Ti4CN3 (Cmmm, #65), point defect V_N^{0} (site 2 of 2), 32-atom simulation cell | r²SCAN | density of states within about 0.4 eV of the Fermi energy 0.351 states/eV per atom
chromium tantalum oxide (CrTaO4) (Cmmm, #65), point defect V_O^{0} (next to 2 Cr and 1 Ta), 24-atom simulation cell | GGA-PBEsol | density of states within about 0.4 eV of the Fermi energy 0.162 states/eV per atom | spin polarisation near the Fermi level 49.26 % | net spin magnetisation per cell 13.68 Bohr magnetons | maximum atom-resolved spin moment 3.037 Bohr magnetons
ReMo3S5Te3 (Cm, #8) | rev-vdW-DF2 (remark: doubtful) | density of states within about 0.4 eV of the Fermi energy 0.316 states/eV per atom
yttrium copper arsenide (YCuAs2) (P4/nmm, #129), point defect Sn_As (4-fold site), 1 out of 16 | DFT-LDA | density of states within about 0.4 eV of the Fermi energy 0.305 states/eV per atom